First-principles data

* BaSr2Si6N2O12 (P-3): DFT-PBEsol electron effective mass 0.46 electron masses
* TiMoSi4 (F222), (110) surface plane, 8.2 Å film: PW91 (remark: doubtful: it includes the strain energy of another functional's geometry) surface energy 2.31 J/m²
* Al5N2P2As (R3m), (11-20) surface plane, 3.6 Å film: DFT-PBEsol ionization energy 5.48 eV
* TiTaVMoSi8 (Pmm2): PET-MAD-S 1.6 (machine-learned potential) (remark: doubtful: the cell and its end members may not have kept one structure) energy of mixing from TiTa2MoSi8 and TiV2MoSi8 in the Pmm2 structure 4.004 meV/atom
* chalcopyrite copper aluminium diselenide, (110) surface plane, 4.0 Å film: DFT-PBE surface energy 0.28 J/m²
* γ-P3N5 (Imm2), (100) surface, 5.2 Å film: DFT-r2SCAN mean distance to the nearest neighbour 1.537 Å, distance between the film's outermost nuclei 5.838 Å, shortest distance between two atoms 1.339 Å
* ordered In0.5Ga0.5Se0.5Te0.5 (P-6m2), substitutional As on the Te site, 1 in 8: RPBE+D3 (remark: doubtful: the moment doesn't fit the electron count, so bands are partly filled on this k-mesh) net spin moment of the cell 0.548 μB, largest spin moment on one atom 0.037 μB
* LaB6 (lanthanum hexaboride) (Pm-3m), substitutional Zr on the La site, 1 in 8: DFT-r2SCAN density of states within about 0.4 eV of the Fermi level 0.130 states/eV per atom
* CsSeO4 (I41/amd), (001) surface plane, 10.9 Å film: DFT-PBEsol surface energy 0.10 J/m²
* ordered AlP0.75As0.25 (Cm): DFT-r2SCAN lattice constant a 12.95 Å, lattice constant b 3.905 Å, lattice constant c 6.763 Å, density 2.720 g/cm³, mean distance to the nearest neighbour 2.377 Å, β of the conventional cell 100.0 °
* ordered Ga0.25Al0.75N (Cm), (010) surface plane, 6.3 Å film: DFT-PBEsol ionization energy 5.91 eV
* ThRh2Si2 (I4/mmm), Ga substituting for Si, 1 in 10: r2SCAN+rVV10 substitution energy 0.60 eV
* CdBiS2Cl (Pnma), (001) surface plane, 12.5 Å film: DFT-PBEsol surface energy 0.46 J/m²
* ordered In0.25Al0.75As (R3m), substitutional Sn on the As site (site 4 of 4), 6.25% Sn: DFT (LDA) (remark: doubtful: the moment doesn't fit the electron count, so bands are partly filled on this k-mesh) theoretical gap between filled and empty levels 0.000 eV
* InGaSe2, sheet: rev-vdW-DF2 formation energy -0.47 eV per atom
* tetragonal BaNi2As2 (I4/mmm), (101) surface plane, 11.5 Å film: DFT-PBE (remark: doubtful: it includes the strain energy of another functional's geometry) surface energy 0.59 J/m²